First-principles data

B8Ir6Ta7 (P6/m) by DFT-r2SCAN -> perceptual lightness L* 80, color coordinate a* 3, color parameter b* 5, CIE 1976 a,b chroma 6
SnTi6V (Amm2) by DFT-r2SCAN -> N(EF) 0.89 per eV per atom
Al2B2Cr2Ir (Cmmm) by DFT-r2SCAN -> shear elastic modulus 176 GPa, E-modulus 425 GPa, Poisson's coefficient ν 0.21, ρ 8.42 g/cc, bulk modulus of elasticity 245 GPa, AU 0.03
BiPd2F11 (I4/mcm) by DFT-r2SCAN -> average net Bader charge per Bi atom 2.41 e, average net Bader charge per Pd atom 1.93 e, average net Bader charge per F atom -0.57 e